formula; symmetry; functional; remark; mixing energy relative to SbPS and BiPS in the P1 structure [meV atom⁻¹]
BiSbP2S2; P1; r2SCAN+D3(BJ); doubtful: the cell and its end members may not have kept one structure; -0.283
Bi3SbP4S4; P1; r2SCAN+rVV10; doubtful: the reference from which the result counts may be unsound; -9.482
BiSb3P4S4; P1; r2SCAN+D3(BJ); doubtful: the reference from which the result counts may be unsound; 0.276